HSE06 predicts that a vacancy of O next to a vacancy of Zn in InGaZnO4 in P2/m (Ga and Zn ordered in rows, charge +1, spin 1/2, on the O site with 2 Ga and 2 Zn at a mean 1.99 Å, about C1 symmetry, nucleus: In with 6 O at 2.12 to 2.23 Å, 2.22 Å from the atom with the most spin) has a ¹¹⁵In nuclear quadrupole coupling constant of 178 MHz, a nuclear quadrupole coupling asymmetry η of 0.71, a net unpaired spin inside the atomic Voronoi polyhedron of -0.005 electrons, a site-projected net spin of s character (PAW sphere) of -0.008 electrons, a net p-electron spin within the atom's projector augmented-wave sphere of -0.006 electrons and a N_d↑ − N_d↓ in the atom's PAW sphere of 0.006 electrons.

transition-state theory on rev-vdW-DF2//r²SCAN+rVV10 predicts that the reaction Hf(NMe2)4 → C8H23HfN4* + H* (by C-H scission; Hf(NMe2)4 = tetrakis(dimethylamido)hafnium) at a full inhibitor layer of CF3COOH (bound by CF3COOH → C2O2F3* + ½ H2; 6.3 per nm²), less one molecule per cell, on clean Ru(0001) surface (1.57 nm² cell, gas at 10 Pa) (remark: not checked against measurements; the adsorbed precursor is ionized, so this holds only at about one per cell; with estimated vibrations) has an activation energy for reaction out of the adsorbed state from the Arrhenius equation at 250 °C of 1.19 eV and a log10 k_fwd (k_fwd in s⁻¹, adsorbed reactant) at 250 °C of -2.8.

r²SCAN+rVV10 predicts that the band of the O-H stretch of OH bonded to Si (one mode per cell) at the reacting site after the step O-HfCl3* + H2O → O-HfCl2(OH)* + HCl (earlier: HfCl4 binds at O-H and loses Cl as HCl) on α-cristobalite SiO2(101) with 4.9 single silanols per nm² (1.6 nm² cell) (remark: not checked against measurements; the product may have lower forms) has an infrared intensity I_⊥ (per cell, field perpendicular to the surface plane) of 6.8 km/mol.

PBEsol on HSE06 geometries gives N on O's site next to Si on Hf's site in monoclinic HfO2 in P21/c (charge +2, spin 1/2, on the O site with 3 Hf at a mean 2.08 Å, about C1 symmetry, nucleus: Hf with 7 O at 2.03 to 2.28 Å, 4.37 Å from the atom with the most spin) (remark: the isotropic part lacks core polarization) an A_iso(¹⁷⁷Hf) of 7.23 MHz and a dipolar ¹⁷⁷Hf hyperfine coupling constant T (A∥ = a_iso + 2T) of 0.80 MHz.

rev-vdW-DF2 gives the reaction MoO2F2(g) + 3/2 Si2H6(g) → Mo(s) + SiF2(g) + 2 SiO(g) + 9/2 H2(g) (remark: this method missed its lab check, putting depositions too far uphill) a ΔE_elec of reaction of 1.78 eV, a Gibbs reaction energy at 200 °C, all gases at 1 bar each of -1.41 eV, a Gibbs reaction energy at 300 °C, all gases at 1 bar each of -2.01 eV and a Gibbs reaction energy at 400 °C, all gases at 1 bar each of -2.62 eV.